According to r2SCAN+U, CoO6TeY (space group P-31c) has a mean on site force constant (Y) of 183 N/m, a mean on site force constant (Co) of 516 N/m, a mean on site force constant (Te) of 750 N/m and a mean on site force constant (O) of 253 N/m. At the r2SCAN+rVV10 level, YInSeS (space group R3m) shows a mean on site force constant (Y) of 126 N/m, a mean on site force constant (In) of 22 N/m, a mean on site force constant (Se) of 79 N/m and a mean on site force constant (S) of 92 N/m.